We ran DFT (r2SCAN) on Bi3VO7 in P-1 and found that its mean Bader charge on bismuth atoms is 1.98 e, its mean Bader charge on vanadium atoms is 2.24 e and its mean Bader charge on oxygen atoms is -1.17 e.

We ran r2SCAN+rVV10 shifted to the HSE06 gap on Ba4Te3S in No. 13 and found that its calculated offset of the absorption onset above the band gap is 0.35 eV, its photon energy at which the direct absorption coefficient reaches 10 μm⁻¹ is 2.92 eV, its 589 nm absorption coefficient due to k-conserving transitions is 0.00 per μm and its photovoltaic efficiency limit of a 0.5 μm film from direct optical transitions is 8.5 %.

When Na2MnCl4 in Pbam is calculated with r2SCAN+U, the hole mass along the a-axis is 8.4 m_e, the hole effective mass along the c axis is 12 m_e and the hole mass along the b-axis is 28 m_e.

We ran DFT (r2SCAN) on Ti2TaIr3 in No. 51 and found that its DOS at the Fermi level is 0.84 per eV per atom.

When La3RhSn5 in No. 189 is calculated with DFT (r2SCAN), the reflectance at a wavelength of 450 nm is 54 %, the reflectance at a wavelength of 550 nm is 50 %, the reflectance at a wavelength of 633 nm is 52 % and the reflectance at a wavelength of 650 nm is 52 %.

We ran hybrid DFT (HSE06) on Cu6Br5Cl in No. 156 and found that its calculated smallest direct band-gap energy E_g,dir is 2.67 eV and its calculated fundamental gap including spin–orbit effects is 2.63 eV.

When Sn5Te7 in No. 12 is calculated with r2SCAN+rVV10, the mean Bader charge on tin atoms is 0.75 e and the mean Bader charge on tellurium atoms is -0.54 e.

When Tl3La2DySe6 in C2/m is calculated with r2SCAN+rVV10, the electron DOS mass m_de is 1.8 m_e, the effective DOS N_c (T = 300 K) is 5.9e+19 per cm³, the ΔE to next CB is 0.20 eV, the hole effective mass m_h* is 0.34 m_e, the valence band DOS mass is 0.35 m_e and the N_v at 300 K is 5.2e+18 per cm³.